Formula  Case  Method  Remark  Electronic sublimation energy (no vibrational corrections) [kJ/mol]  Sublimation enthalpy at 298 K, estimated as the static lattice energy magnitude minus 2RT [kJ/mol]  Energy required to separate the crystal into isolated molecules frozen at their crystal geometry [kJ/mol]  Negative of the intramolecular strain energy in the crystal [kJ/mol]
solid Co(C15H26P)(CO) (C15H26P has SMILES CCP(CC)CC[c-]1c(C)c(C)c(C)c1C)  crystalline molecular solid of P212121 symmetry, 4 formula units per primitive unit cell  rev-vdW-DF2  this method missed its lab check on differences between like compounds; this functional's sublimation energies depend on the pseudopotentials  118.4  113.4  125.7  -7.3